Simulation summary

K8CoCuP4 (space group P2/m) by MACE-MPA-0 (machine-learned potential) => shear sound speed (polycrystalline) 2.049 km/s, θ<sub>D</sub>^el 210.3 K
TaNbAu intermetallic (space group No. 46) by LDA (remark: doubtful: it includes the strain energy of another functional's geometry) => formation energy from the elements 0.10 eV/atom
strontium bismuth arsenide SrBiAs (space group No. 63), (001) surface, film 8.7 angstroms in thickness by r2SCAN => theoretical electronic band gap 0.00 eV
zirconium germanide ZrGe<sub>3</sub>, (001) thin film, thickness ~10 Å, Hf replacing the outermost Zr atoms by HISS (remark: doubtful: this k-mesh is coarse for a metal) => workfunction 4.40 eV